Calculated properties

formula  space group  system  method  remark  result
2,2,6,6-tetramethyl-3,5-heptanedione (enol) adsorbed on α-cristobalite SiO2(101) with 4.9 single silanols per nm²  -  coverage 0.61 per nm², intact  rev-vdW-DF2//r2SCAN+rVV10  the same calculation in r2SCAN+rVV10 missed its lab check  energy of adsorption, negative when adsorption is favorable -1.05 eV
one Co atom on a free-standing octahedral (1T) HfSe2 monolayer missing one Se atom from its upper face  -  -  r2SCAN+rVV10  this method missed its lab check  E_b at the lowest-energy site, relative to the free atom (positive = bound) 4.19 eV; transition-state energy for penetration relative to the free atom -2.92 eV; adsorption energy at the most stable site relative to bulk Co, negative if more stable than the bulk 0.71 eV; energy at the through-sheet saddle point with respect to bulk cobalt 1.98 eV; lowest-energy-site energy with respect to an adatom on the pristine monolayer -0.89 eV; energy relative to an adatom on the pristine sheet at the transition state for passing through 0.38 eV
amorphous mixed oxide of indium, gallium and zinc in the atomic proportions 1:3:2  -  O atom (bonded to 1 In and 3 Zn; to 1 In and 2 Ga without the defect; 3.92 Å from the defect) at interstitial H (charge -1; as a hydroxyl; nearest metals Zn at 2.3 Å, Ga at 2.4 Å, Ga at 2.4 Å, In at 2.8 Å and In at 3.2 Å)  r²SCAN  such values missed their lab check; a learned potential made the glass; metals trap two of the electrons, and in HSE06 such forms are almost never as stable as charge +1; includes a lasting rearrangement of the glass  oxygen-17 quadrupolar coupling C_Q -4.41 MHz; electric-field-gradient (EFG) asymmetry η 0.61
V_O near the SiO2/Si(111) interface  -  in a-SiO2 1.0 Å from interface 2, at a site bound to 2 Si, Fermi energy at the Si valence-band edge, against the isolated O2 molecule  HISS  one site in one model; not converged with the cell's size; not checked against measurements  E_f (q = +2) 7.14 eV
Si  -  (Te_Si–V_Si) defect complex, charge -1, spin 1/2, about Cs symmetry, nucleus: Te with 3 Si at 2.62 to 2.64 Å, part of the defect, 3.32 Å from the atom with the most spin  HSE06  the isotropic part lacks core polarization; in a test radical the isotropic part was over 25% off the all-electron value  principal ¹²⁵Te hyperfine value (smallest in size) 68.3 MHz; principal ¹²⁵Te hyperfine value (middle in size) 83.3 MHz; principal ¹²⁵Te hyperfine value (largest in size) 101 MHz
trigonal Ta2N  P-31m  vacancy-assisted Al migration, replacing tantalum, with a tantalum-site vacancy as its partner  PBEsol on r2SCAN geometries  the same calculation in r2SCAN missed its lab check  extrinsic diffusion activation energy (fixed vacancy concentration) 3.46 eV
near-interfacial V_O in an amorphous Al2O3/In3GaZn2O8 bilayer, both layers amorphous  -  within a-Al2O3, 0.4 Å beyond interface 1, first shell of 3 Al  HSE06  one site in one model; one charge is only metastable; not converged with the cell's size; a lower structure may be missing; this method missed its lab check; includes rebonding  mass-weighted displacement ΔQ between charge states +2 and 0 18.7 amu^½ Å
SnO2 (P42/mnm) doped on the Sn site at an atomic ratio Pb/(Pb+Sn) of 4.17% (1.1×10²¹ cm⁻³)  -  periodic charge-neutral doping, pristine r2SCAN lattice constants, SOC not included  r²SCAN  not checked against measurements  impurity potential seen by electrons 1.50 eV from E_C at a crystal momentum transfer of 0.65 Å⁻¹ (rms matrix element × V_cell) 180 eV Å³
a-InGaZnO4 (low density, 5.53 g/cc)  -  Zn atom (bonded to 4 O; 3.34 Å from the defect) at an O vacancy holding one H (charge -1; as H on metal; the missing O was bonded to 3 In and 1 Ga; nearest metals Ga at 2.0 Å, In at 2.2 Å, In at 2.3 Å, In at 2.7 Å and In at 3.0 Å)  LAK on r2SCAN geometries  such values missed their lab check; a learned potential made the glass; metals trap two of the electrons, and in HSE06 such forms are almost never as stable as charge +1  QCC C_Q for Zn-67 16.9 MHz
monoclinic HfO2  P21/c  interstitial Ir, net spin 0 μB at charge +1 and 1 μB at charge 0  HISS + one-dimensional multiphonon theory with HSE06 coupling  one charge is never the lowest (negative U); the carrier changes its orbital on the way; from an extrapolated curve; near or past the s-wave limit, so it only shows fast capture; such values missed their lab check badly, and real capture can be far faster  direct nonradiative multiphonon electron capture cross section at T = 300 K, initial charge state +1 4.4e-15 cm²
N on Si's site in free-standing monolayer MoSi2N4  -  -  HSE06  such sites, shapes and spins missed their lab check  overall spin moment when the charge is +1 0.0 Bohr magnetons; overall spin moment when the charge is 0 1 Bohr magnetons; overall spin moment when the charge is -1 0.0 Bohr magnetons; overall spin moment when the charge is -2 1 Bohr magnetons
amorphous InGaO_x (In/Ga = 3/1)  -  O atom (bonded to 3 In and 1 Ga; 2.93 Å from the defect) at an O vacancy holding one H (charge +1; as H on metal; the missing O was bonded to 2 In and 1 Ga; nearest metals Ga at 1.8 Å, In at 2.6 Å, In at 2.6 Å, Ga at 2.9 Å and In at 3.6 Å)  r²SCAN  not checked against measurements; a learned potential made the glass; without the cell's charged background, about 0.2 eV higher per unit of positive charge; with the core hole its sign may differ  initial-state O 1s core-level binding energy shift relative to the O average in the defect-free film -0.01 eV; initial-state O 1s core-level shift (CLS) from the same atom's binding energy in the pristine structure 0.03 eV